At the r²SCAN level, the (001) face of CaZnF4 (I4_1/a) (terminated by 2 F, with CaZn beneath) shows a shift of the outer F atoms toward the vacuum, relative to the slab midplane of -0.06 angstrom.